DFT results

According to DFT-HSE06, PdSr2O3 (space group Immm, #71) has a net spin moment of 0.00 μB/atom.
According to r2SCAN+rVV10, Sc3BeB4C (space group P-6) has a net spin moment of 0.00 μB/atom.
At the DFT-PBE level, gunningite (ZnSO4·H2O) shows a net spin moment of 0.00 μB/atom.
According to DFT-r2SCAN, Fe4HfSb (space group F-43m, #216) has a net spin moment of 1.51 μB/atom.
At the r2SCAN+D4 level, N2S3Cl2 (thiodithiazyl dichloride) (space group P21, #4) shows a net spin moment of 0.00 μB/atom.
According to DFT-r2SCAN, Au3P3H4 (space group C2/c) has a net spin moment of 0.00 μB/atom.
At the DFT-PBE level, Ti3La2Ag2O10 (space group I4/mmm, #139) shows a net spin moment of 0.00 μB/atom.
At the DFT-r2SCAN level, CuCrO2 (space group R-3m) shows a net spin moment of 0.00 μB/atom.
At the r2SCAN+rVV10 level, BaZrSe3 (barium zirconium selenide) (space group R-3, #148) shows a net spin moment of 0.00 μB/atom.
At the r2SCAN+rVV10 level, Au4I3Br (space group Cm, #8) shows a net spin moment of 0.00 μB/atom.
According to r2SCAN+rVV10, Mg3FeO5H (space group P-3m1, #164) has a net spin moment of 0.00 μB/atom.
At the r2SCAN+rVV10 level, CsYbBr3 (space group Pnma) shows a net spin moment of 0.00 μB/atom.
According to r2SCAN+rVV10, BeNi2BaGe (space group Pnma, #62) has a net spin moment of 0.00 μB/atom.
According to DFT-r2SCAN, YSnGe (space group Cmcm) has a net spin moment of 0.00 μB/atom.
According to DFT-r2SCAN, RhLiS2 (space group R-3m, #166) has a net spin moment of 0.00 μB/atom.
At the HSEsol level, Al2TlTeBr5 (space group P1, #1) shows a net spin moment of 0.00 μB/atom.
According to r2SCAN+U, Ni2ZnO4 (space group Imma, #74) has a net spin moment of 0.00 μB/atom.
At the DFT-r2SCAN level, RuAlCaBaO6 (space group P1, #1) shows a net spin moment of 0.00 μB/atom.
At the HSEsol level, Rb2SiP2 (space group Ibam, #72) shows a net spin moment of 0.00 μB/atom.
At the DFT-r2SCAN level, BaAl2O4 (barium monoaluminate) (space group Ama2, #40) shows a net spin moment of 0.00 μB/atom.
At the optB86b-vdW level, ZnBiO2Br (space group P4mm, #99) shows a net spin moment of 0.00 μB/atom.
According to rev-vdW-DF2, TaNaS3 (space group Cmcm, #63) has a net spin moment of 0.00 μB/atom.
At the DFT-r2SCAN level, ZrU3N4S2 (space group P-3m1, #164) (remark: the magnetic order is undecided) shows a net spin moment of 0.00 μB/atom.
At the r2SCAN+rVV10 level, RbAuAs2 (space group C2/m) shows a net spin moment of 0.00 μB/atom.